Simulation summary

According to HSE06+D3(BJ), an ultrathin sheet of TaFeTe3 (space group P21/m) (2 layers) has a density of states within about 0.2 eV of the Fermi level of 0.256 states/eV per atom and a largest spin moment on one atom of 2.911 μB.

At the r2SCAN level, Y2IrNi (space group Amm2) shows a density of states within about 0.2 eV of the Fermi level of 0.611 states/eV per atom and a mean Fermi velocity of 3.998 10⁵ m/s.

At the MS-B86bl level, the (110) surface of TiAgAl2 (space group P4mm) (4.2 Å film) shows a density of states within about 0.2 eV of the Fermi level of 0.910 states/eV per atom.

At the HSE06 level, a (101) slab of Pd3ScCa2 (about 10 Å thick (on the ordered crystal's own axes), with La for the outermost Ca) shows a density of states within about 0.2 eV of the Fermi level of 0.522 states/eV per atom.

At the r2SCAN+SOC level, Au4Pd3 (space group Immm) shows a density of states within about 0.2 eV of the Fermi level of 0.473 states/eV per atom.

At the PBEsol level, a (110) film of Sr2Ir (about 8 Å thick, with Co for the outermost Ir) shows a density of states within about 0.2 eV of the Fermi level of 1.263 states/eV per atom, a spin polarisation near the Fermi level of -55.06 % and a largest spin moment on one atom of 1.275 μB.

According to PBEsol, the (100) face of SnIn2Ti5 (space group I4/mmm) (4.1 Å film) has a density of states within about 0.2 eV of the Fermi level of 1.535 states/eV per atom.

According to r2SCAN, the (11-20) face of Al3Cu3Ni (space group R3m) (5.4 Å film) has a density of states within about 0.2 eV of the Fermi level of 0.428 states/eV per atom.